First-principles data

Formula; Symmetry; Case; Method; Remark; Result
ordered GeSTe0.5Se0.5; -; sheet, +1.6% biaxial strain in its plane; MACE-MPA-0 (machine-learned potential); -; "E_strain 5.374 meV/atom; average in-plane stress σ_2D (+ tensile, − compressive) 1.430 N/m"
infinite-layer CuCaO2; -; -3% biaxial strain in the (100) plane; PET-MAD-S 1.6 (machine-learned potential); -; "E_strain 17.09 meV/atom; mean in-plane normal stress in the tension-positive convention -8.487 GPa"
ZrHf2S4Se2; -; sheet, +3.2% uniaxial strain along a shortest lattice vector; PET-OMat-S (machine-learned potential); -; "E_strain 8.128 meV/atom; 2D uniaxial stress σ (positive in tension) 2.026 N/m"
Zr2CSn MAX phase; P63/mmc; +1.5% biaxial strain in the (0001) plane; PET-OMat-S (machine-learned potential); -; "E_strain 6.230 meV/atom; mean in-plane normal stress in the tension-positive convention 3.593 GPa"
ordered BaHf0.5Zr0.5O3; P4/mmm; +3% uniaxial strain along [100]; PET-OMat-S (machine-learned potential); -; "E_strain 9.485 meV/atom; uniaxial stress (tension positive) 6.689 GPa"
Fe-Cu compound FeCu3; P4/mmm; +2.4% biaxial strain in the (001) plane; DFT (PBE); doubtful: it includes the strain energy of another functional's geometry; E_strain -2.261 meV/atom
ordered Ge0.5Si0.5O2; Cmmm; +1% uniaxial strain along [100]; DFT (PBE); -; "E_strain 1.049 meV/atom; uniaxial stress (tension positive) 4.232 GPa"
lithium beryllium phosphide (LiBeP); P4/nmm; +1% biaxial strain in the (001) plane; DFT-LDA; -; "E_strain 1.439 meV/atom; mean in-plane normal stress in the tension-positive convention 1.826 GPa"
AlIn2As2Sb; Imm2; -1.2% uniaxial strain along [001]; r2SCAN meta-GGA; -; "E_strain 0.689 meV/atom; uniaxial stress (tension positive) -0.624 GPa"
2H-SiC; -; +0.75% biaxial strain in the (0001) plane; CHGNet 0.3.0 (machine-learned potential); -; "E_strain 1.204 meV/atom; mean in-plane normal stress in the tension-positive convention 2.307 GPa"
iron nickel boride (FeNiB2); Pmc2_1; -0.8% uniaxial strain along [010]; PET-OMat-S (machine-learned potential); -; "E_strain 0.567 meV/atom; uniaxial stress (tension positive) -2.850 GPa"
Cd2HgS3; Imm2; -2.25% biaxial strain in the (001) plane, other dimensions held; DFT (PBE); -; "E_strain 10.02 meV/atom; mean in-plane normal stress in the tension-positive convention -2.819 GPa"
silver copper antimonide (AgCu2Sb); P3m1; +1.5% uniaxial strain along [11-20]; MACE-MPA-0 (machine-learned potential); -; "E_strain -6.005 meV/atom; uniaxial stress (tension positive) 0.093 GPa"
sodium cobalt oxide (Na3CoO3); I-43m; -2.25% uniaxial strain along [001]; SevenNet-l3i5 (machine-learned potential); -; "E_strain 1.298 meV/atom; uniaxial stress (tension positive) -1.194 GPa"
GaBNAs; P-6m2; +2% uniaxial strain along [11-20], other dimensions held; PET-OMAD-S+D3(BJ) (machine-learned potential); -; "E_strain 7.193 meV/atom; uniaxial stress (tension positive) 7.256 GPa"
AgCu3O2; Cmce; -1% biaxial strain in the (001) plane; PET-OMAD-S (machine-learned potential); -; "E_strain 0.280 meV/atom; mean in-plane normal stress in the tension-positive convention -0.312 GPa"
SnGe; I-4m2; +1% uniaxial strain along [110]; GFN1-xTB (tight binding); -; "E_strain 0.764 meV/atom; uniaxial stress (tension positive) 1.161 GPa"
cobalt gold nickel silicide (CoAuNi2Si4); Pm; -3% biaxial strain in the (001) plane; GFN1-xTB (tight binding); doubtful: it relaxed to a cell whose proportions differ from the given one's by over 8%; "E_strain 9.954 meV/atom; mean in-plane normal stress in the tension-positive convention -3.731 GPa"
MnP-type PtGe; Pnma; +0.8% biaxial strain in the (001) plane; MACE-MPA-0 (machine-learned potential); -; "E_strain 1.217 meV/atom; mean in-plane normal stress in the tension-positive convention 1.439 GPa"
ordered Hf0.5Zr0.25Ti0.25NBr; -; sheet, +1.5% biaxial strain in its plane; PET-OMat-S+D3(BJ) (machine-learned potential); -; "E_strain 5.909 meV/atom; average in-plane stress σ_2D (+ tensile, − compressive) 2.570 N/m"
BaSrTi2O6; P4mm; -0.8% uniaxial strain along [110]; PET-MAD-S 1.6+D3(BJ) (machine-learned potential); -; "E_strain 0.691 meV/atom; uniaxial stress (tension positive) -2.283 GPa"
ordered Ga0.5Al0.5P0.5Sb0.5; P3m1; +3.38% shear strain between [1-100] and [0001]; DFT (PBEsol); -; "E_strain 2.379 meV/atom; σ_shear 0.915 GPa"
cadmium chloride (CdCl2); R-3m; +4.5% biaxial strain in the (0001) plane; PBE+D3(BJ); -; "E_strain 17.66 meV/atom; mean in-plane normal stress in the tension-positive convention 2.577 GPa"
ordered In0.5Ga0.5Te; I4/mcm; +0.8% uniaxial strain along [001]; DFT (PBEsol); -; "E_strain 0.325 meV/atom; uniaxial stress (tension positive) 0.486 GPa"
yttrium vanadium arsenide (YVAs2); P4/mmm; +3% biaxial strain in the (001) plane; MACE-MPA-0 (machine-learned potential); -; "E_strain 20.53 meV/atom; mean in-plane normal stress in the tension-positive convention 4.817 GPa"
ordered Nb0.5Ta0.5VO4; Pm; +0.5% biaxial strain in the (001) plane; MACE-MPA-0 (machine-learned potential); -; "E_strain 0.425 meV/atom; mean in-plane normal stress in the tension-positive convention 1.151 GPa"
CsRbBi2F8; P2/m; +0.5% biaxial strain in the (010) plane; DFT (PBEsol); -; "E_strain 0.231 meV/atom; mean in-plane normal stress in the tension-positive convention 0.356 GPa"
hafnium zirconium sulfide (Hf2ZrS6); -; sheet, -1% biaxial strain in its plane; PET-OMat-S (machine-learned potential); -; "E_strain 2.337 meV/atom; average in-plane stress σ_2D (+ tensile, − compressive) -0.987 N/m"
SiO2; P6_322; +2.4% biaxial strain in the (10-10) plane, other dimensions held; DFT-LDA; -; "E_strain 9.364 meV/atom; mean in-plane normal stress in the tension-positive convention 4.109 GPa"
Pb4C3Ge; P-43m; -1.5% uniaxial strain along [110]; PET-MAD-S 1.6 (machine-learned potential); -; "E_strain 1.343 meV/atom; uniaxial stress (tension positive) -1.346 GPa"
PtSSe; C2/m; +4.5% biaxial strain in the (010) plane, other dimensions held; optB88-vdW; -; "E_strain 29.34 meV/atom; mean in-plane normal stress in the tension-positive convention 4.590 GPa"
ordered Si0.5Ge0.5; Imm2; -1.5% biaxial strain in the (001) plane, other dimensions held; GFN1-xTB (tight binding); -; "E_strain 6.052 meV/atom; mean in-plane normal stress in the tension-positive convention -2.772 GPa"